formula	symmetry	system	observed	theory	electron affinity [eV]
chlorargyrite (AgCl)	-	(0 0 1)-oriented surface, 16.8 Å film	AgCl (Fm-3m): electron affinity 3 eV	DFT (r2SCAN)	4.24
wurtzite BeO	P63mc	(10-10)-oriented surface, 9.3 Å film	BeO (P63mc): electron affinity 1.5 eV	DFT-PBEsol	1.39
SnSiGe2	R3m	(11-20) surface, 4.1 Å film, hydrogen-capped	-	DFT-PBEsol	3.12
4H-Ge	-	(0001)-oriented surface, 13.2 Å film, hydrogen-capped	-	DFT-PBEsol	4.08
Pb5SSe2Te2	R3m	(010) surface, 8.8 Å film	-	DFT-PBE	3.69
HfCdAs2O8	I-4m2	(1 0 0)-oriented surface, 10.3 Å film	-	DFT-PBEsol	4.98
alpha-CsCl	Pm-3m	(110) surface, 23.0 Å film	-	PBE+D3(BJ)	0.92
BiNa3	-	(10-10)-oriented slab, about 9 Å thick, with Li for the outermost Na	-	DFT-PBEsol	3.38
Cd2BaP2	P-3m1	(10-11)-oriented surface, 6.9 Å film	-	DFT (r2SCAN)	2.20
SnHfS4	-	freestanding sheet	-	DFT-PBE	6.61
zinc-blende BiIn	-	(1 1 0)-oriented surface, 9.7 Å film	-	DFT-PBE	3.98
ordered In0.5Al0.5Sb	P3m1	(11-20)-oriented surface, 4.5 Å film	-	DFT-PBEsol	3.78